{"compound": "Sr₂YS₃", "space_group": "P3̄m1, no. 164", "system": "neutral yttrium-site vacancy (V(Y)), 24-atom supercell, elemental reference states", "method": "rev-vdW-DF2", "formation enthalpy [eV]": 2.29}
{"compound": "Co₂Fe₃Ni₃", "space_group": "P4mm, no. 99", "method": "r²SCAN", "electronic DOS in a window of about ±0.4 eV centered on the Fermi energy [states/eV per atom]": 0.769, "electron spin polarization in an energy window around EF [%]": -64.56, "largest atomic spin magnetic moment [Bohr magnetons]": 3.002}
{"compound": "In₂GaTe₂Se", "space_group": "I4mm, no. 107", "method": "r²SCAN", "electronic DOS in a window of about ±0.4 eV centered on the Fermi energy [states/eV per atom]": 0.413}
{"compound": "MgZn₇S₈", "space_group": "P3m1, no. 156", "system": "neutral antisite magnesium on the zinc sublattice (Mg(Zn)) (site 1 of 3), 32-atom supercell, elemental reference states", "method": "r²SCAN", "formation enthalpy [eV]": -1.25}
{"compound": "Pb₄Cd₂Se₃Te₃", "space_group": "Cm, no. 8", "system": "neutral tellurium-site vacancy (V(Te)) (site 3 of 3), 36-atom supercell, elemental reference states", "method": "r²SCAN", "formation enthalpy [eV]": 2.08}
{"compound": "IrRh₄Al₅", "space_group": "P4/mmm, no. 123", "system": "neutral aluminum-site vacancy (V(Al)) (site 3 of 3), simulation box of 40 atoms", "method": "r²SCAN", "electronic DOS in a window of about ±0.4 eV centered on the Fermi energy [states/eV per atom]": 0.187}
{"compound": "Pd₂ZnIn", "space_group": "Fm3̄m, no. 225", "system": "(110)-oriented surface, 8.9 Å thin film", "method": "r²SCAN", "surface energy [J m-2]": 1.08}
{"compound": "K₂NiCl₅", "space_group": "I4mm, no. 107", "method": "PBEsol", "elastic stiffness c44 [GPa]": 5.70, "largest atomic spin magnetic moment [Bohr magnetons]": 0.648, "VRH Poisson's ratio": 0.325, "isotropic aggregate VP [km s⁻¹]": 3.104, "vt (polycrystal) [km s⁻¹]": 1.579, "Debye temperature derived from elastic moduli [K]": 177.1}
{"compound": "Zn₆S₅Se", "space_group": "C222, no. 21", "system": "neutral oxygen interstitial (Oᵢ), simulation box of 24 atoms", "method": "HSE06", "computed largest gap near EF [eV]": 2.915, "computed occupied-unoccupied gap [eV]": 2.915}
{"compound": "Al₄CO₄", "space_group": "Cmc2₁, no. 36", "system": "(110)-oriented surface, 9.6 Å thin film", "method": "r²SCAN", "ionization potential [eV]": 4.13}
{"compound": "MoAu₂", "space_group": "Cmcm, no. 63", "method": "PBEsol+DMFT", "maximum long-time d-shell magnetic moment in the paramagnetic phase [Bohr magnetons]": 0.316, "largest equal-time local magnetic moment of any d shell [Bohr magnetons]": 1.871, "quasi-particle mass in units of the bare band mass": 1.200}
{"compound": "GaCl₃", "system": "two-dimensional crystal", "method": "r²SCAN", "average in-plane Young's modulus of the sheet [N/m]": 35.20}
{"compound": "La₃CoGa₃Ge₂", "space_group": "P31m, no. 157", "system": "neutral germanium-site vacancy (V(Ge)), simulation box of 27 atoms", "method": "PBEsol", "electronic DOS in a window of about ±0.4 eV centered on the Fermi energy [states/eV per atom]": 0.578, "total magnetic moment per cell [Bohr magnetons]": 0.000, "largest atomic spin magnetic moment [Bohr magnetons]": 0.000}
{"compound": "Mg₂Ge₂SeS₂Te₃", "space_group": "Cm, no. 8", "method": "r²SCAN", "atomic volume [Å³/atom]": 27.2}
{"compound": "GaSiSn₂Bi₂", "space_group": "Pm, no. 6", "method": "HSE06", "computed band gap [eV]": 0.00}
{"compound": "SrZrPt₂", "space_group": "P4/mmm, no. 123", "method": "rMS-RPBEl", "electronic DOS in a window of about ±0.2 eV centered on the Fermi energy [states/eV per atom]": 0.542, "Fermi-surface average of vF [10⁵ m/s]": 4.948}
{"compound": "K3H2F", "space_group": "Immm", "method": "r2SCAN+rVV10", "electron band mass [mₑ]": 0.69}
{"compound": "Ga₃AlN₂Sb₂", "space_group": "P1, no. 1", "system": "neutral antimony-site vacancy (V(Sb)) (next to 2 Al, 2 Ga and 4 Sb), simulation box of 32 atoms", "method": "SCAN+rVV10", "electronic DOS in a window of about ±0.4 eV centered on the Fermi energy [states/eV per atom]": 0.188}
{"compound": "SmRhO₃", "space_group": "Pnma, no. 62", "system": "(100)-oriented surface, 11.4 Å thin film", "method": "PBEsol", "workfunction [eV]": 4.50}
{"compound": "Pt₂NiCu₃", "space_group": "C2/m, no. 12", "system": "(100)-oriented surface, 11.7 Å thin film", "method": "r²SCAN", "average nearest-neighbor distance [Å]": 2.522, "slab thickness between the outermost nuclei [Å]": 10.30, "shortest interatomic distance d_min [Å]": 2.486}
{"compound": "Be₄CdTe₅", "space_group": "I4̄m2, no. 119", "system": "(100)-oriented surface, 6.1 Å thin film", "method": "r²SCAN", "computed band gap [eV]": 1.03}
{"compound": "Cs₂OsCl₆", "space_group": "Fm3̄m, no. 225", "system": "(110)-oriented surface, 10.8 Å thin film", "method": "AM05", "remark": "doubtful: it includes the strain energy of another functional's geometry", "surface energy [J m-2]": 0.13}
{"compound": "Sb₄S₃Te₃", "space_group": "P2/m, no. 10", "method": "MACE-MPA-0+D3(BJ) (machine-learned potential)", "Hill shear modulus [GPa]": 14.30, "Hill-averaged Young's modulus [GPa]": 37.11, "VRH Poisson's ratio": 0.297}
{"compound": "TaMoS2Te2", "space_group": "Pm", "method": "r2SCAN+rVV10", "electronic DOS in a window of about ±0.4 eV centered on the Fermi energy [states/eV per atom]": 0.528}
{"compound": "Ti₆Ir₇Al₁₆", "space_group": "Fm3̄m, no. 225", "system": "mercury at the aluminum position (Hg(Al)) (13-fold site), 1 out of 16", "method": "r²SCAN", "unit-cell edge length a [Å]": 12.15, "doped-site bond distance d_avg, averaged over the 13 nearest neighbours [Å]": 2.911, "ΔV/V (per-atom volumes) [%]": 1.651}
{"compound": "NiAg₂Cu₄", "space_group": "R3m, no. 160", "system": "(112̄0)-oriented surface, 5.3 Å thin film", "method": "WC", "electronic DOS in a window of about ±0.2 eV centered on the Fermi energy [states/eV per atom]": 0.586, "electron spin polarization in an energy window around EF [%]": -33.98, "largest atomic spin magnetic moment [Bohr magnetons]": 0.508}
{"compound": "Zr2IBr5", "space_group": "Amm2", "system": "neutral I vacancy, 32-atom cell, from the pure elements", "method": "LDA", "remark": "doubtful: it includes the strain energy of another functional's geometry", "formation enthalpy [eV]": 3.71}
{"compound": "InSbSe", "space_group": "Cm, no. 8", "method": "PET-OMat-S+D3(BJ) (machine-learned potential)", "atomic volume [Å³/atom]": 32.9}
{"compound": "Co₃Pd₂", "space_group": "P6₃/mmc, no. 194", "system": "indium at the palladium position (In(Pd)), 6.25% In substitution", "method": "r²SCAN", "unit-cell edge length a [Å]": 2.643, "unit-cell edge length c [Å]": 21.17, "doped-site bond distance d_avg, averaged over the 12 nearest neighbours [Å]": 2.691, "ΔV/V (per-atom volumes) [%]": 1.041}
{"compound": "CaY2Se4", "space_group": "Imma", "method": "PBEsol", "vt (polycrystal) [km s⁻¹]": 2.564, "Debye temperature derived from elastic moduli [K]": 280.8}
{"compound": "MgZn3Se3Te", "space_group": "P3m1", "method": "HSE06", "unit-cell edge length a [Å]": 4.155, "unit-cell edge length c [Å]": 13.60, "mass per unit volume [g cm⁻³]": 4.775, "average nearest-neighbor distance [Å]": 2.510, "shortest interatomic distance d_min [Å]": 2.469}
{"compound": "filled skutterudite CaFe₄Sb₁₂", "method": "LDA", "electronic DOS in a window of about ±0.4 eV centered on the Fermi energy [states/eV per atom]": 0.745, "electron spin polarization in an energy window around EF [%]": -46.09, "largest atomic spin magnetic moment [Bohr magnetons]": 0.541}